Computed values

formula & space group & case & functional & result \\
\hline
tetragonal MgSc$_4$N$_4$ & I4/mmm & spin-orbit: if heavy & r2SCAN meta-GGA & phonon-limited resistivity at 300 K along the best direction in r2SCAN, with any correction for spin-orbit coupling 37.85 μΩ cm; ratio of the highest to the lowest resistivity by direction in r2SCAN, with any correction for spin-orbit coupling 2.13; phonon-limited resistivity at 77 K by Ziman's formula 1.78 μΩ cm; rise of the phonon-limited resistivity with temperature at 300 K in r2SCAN, with any correction for spin-orbit coupling 0.507 % per K; Drude lifetime of the electrons at 300 K in r2SCAN, with any correction for spin-orbit coupling 38.2 fs; plasma energy in r2SCAN, with any correction for spin-orbit coupling 1.67 eV \\
tetragonal ScTi$_4$C$_4$O & I4/mmm & spin-orbit: if heavy & r2SCAN meta-GGA & phonon-limited resistivity at 300 K along the best direction in r2SCAN, with any correction for spin-orbit coupling 10.65 μΩ cm; ratio of the highest to the lowest resistivity by direction in r2SCAN, with any correction for spin-orbit coupling 8.74; phonon-limited resistivity at 77 K by Ziman's formula in r2SCAN, with any correction for spin-orbit coupling 0.54 μΩ cm; rise of the phonon-limited resistivity with temperature at 300 K 0.542 % per K; Drude lifetime of the electrons at 300 K in r2SCAN, with any correction for spin-orbit coupling 22.9 fs; plasma energy in r2SCAN, with any correction for spin-orbit coupling 3.76 eV \\
orthorhombic scandium digermanide & Cmcm & spin-orbit: if heavy & r2SCAN meta-GGA & phonon-limited resistivity at 300 K along the best direction in r2SCAN, with any correction for spin-orbit coupling 13.58 μΩ cm; ratio of the highest to the lowest resistivity by direction in r2SCAN, with any correction for spin-orbit coupling 2.43; phonon-limited resistivity at 77 K by Ziman's formula in r2SCAN, with any correction for spin-orbit coupling 2.95 μΩ cm; rise of the phonon-limited resistivity with temperature at 300 K in r2SCAN, with any correction for spin-orbit coupling 0.363 % per K; Drude lifetime of the electrons at 300 K in r2SCAN, with any correction for spin-orbit coupling 8.1 fs; plasma energy in r2SCAN, with any correction for spin-orbit coupling 5.58 eV \\
rhombohedral Sc$_2$SiBSe & R3m & spin-orbit: if heavy & r2SCAN meta-GGA & phonon-limited resistivity at 300 K along the best direction in r2SCAN, with any correction for spin-orbit coupling 11.45 μΩ cm; ratio of the highest to the lowest resistivity by direction in r2SCAN, with any correction for spin-orbit coupling 5.19; phonon-limited resistivity at 77 K by Ziman's formula in r2SCAN, with any correction for spin-orbit coupling 1.30 μΩ cm; rise of the phonon-limited resistivity with temperature at 300 K in r2SCAN, with any correction for spin-orbit coupling 0.427 % per K; Drude lifetime of the electrons at 300 K in r2SCAN, with any correction for spin-orbit coupling 17.2 fs; plasma energy in r2SCAN, with any correction for spin-orbit coupling 4.26 eV \\
Zr$_2$AlC MAX phase & - & spin-orbit: if heavy & r2SCAN meta-GGA & phonon-limited resistivity at 300 K along the best direction in r2SCAN, with any correction for spin-orbit coupling 17.35 μΩ cm; ratio of the highest to the lowest resistivity by direction in r2SCAN, with any correction for spin-orbit coupling 4.60; phonon-limited resistivity at 77 K by Ziman's formula 3.43 μΩ cm; rise of the phonon-limited resistivity with temperature at 300 K in r2SCAN, with any correction for spin-orbit coupling 0.382 % per K; Drude lifetime of the electrons at 300 K in r2SCAN, with any correction for spin-orbit coupling 13.7 fs; plasma energy in r2SCAN, with any correction for spin-orbit coupling 3.90 eV \\
rhombohedral Li$_2$H & R-3m & spin-orbit: if heavy & r2SCAN meta-GGA & phonon-limited resistivity at 300 K along the best direction in r2SCAN, with any correction for spin-orbit coupling 9.79 μΩ cm; ratio of the highest to the lowest resistivity by direction in r2SCAN, with any correction for spin-orbit coupling 1.85; phonon-limited resistivity at 77 K by Ziman's formula in r2SCAN, with any correction for spin-orbit coupling 0.76 μΩ cm; rise of the phonon-limited resistivity with temperature at 300 K in r2SCAN, with any correction for spin-orbit coupling 0.499 % per K; Drude lifetime of the electrons at 300 K 18.5 fs; plasma energy in r2SCAN 4.78 eV \\
ScTi2B2N2 & R-3m & spin-orbit: if heavy & r2SCAN meta-GGA & phonon-limited resistivity at 300 K along the best direction in r2SCAN, with any correction for spin-orbit coupling 15.65 μΩ cm; ratio of the highest to the lowest resistivity by direction in r2SCAN, with any correction for spin-orbit coupling 5.37; phonon-limited resistivity at 77 K by Ziman's formula 0.92 μΩ cm; rise of the phonon-limited resistivity with temperature at 300 K in r2SCAN, with any correction for spin-orbit coupling 0.500 % per K; Drude lifetime of the electrons at 300 K in r2SCAN, with any correction for spin-orbit coupling 16.0 fs; plasma energy in r2SCAN, with any correction for spin-orbit coupling 3.77 eV \\
tetragonal YCo$_2$B$_2$ & I4/mmm & spin-orbit: if heavy & r2SCAN meta-GGA & phonon-limited resistivity at 300 K along the best direction in r2SCAN, with any correction for spin-orbit coupling 9.51 μΩ cm; ratio of the highest to the lowest resistivity by direction in r2SCAN, with any correction for spin-orbit coupling 1.55; phonon-limited resistivity at 77 K by Ziman's formula in r2SCAN, with any correction for spin-orbit coupling 1.10 μΩ cm; rise of the phonon-limited resistivity with temperature at 300 K in r2SCAN, with any correction for spin-orbit coupling 0.441 % per K; Drude lifetime of the electrons at 300 K in r2SCAN, with any correction for spin-orbit coupling 20.9 fs; plasma energy in r2SCAN, with any correction for spin-orbit coupling 4.34 eV \\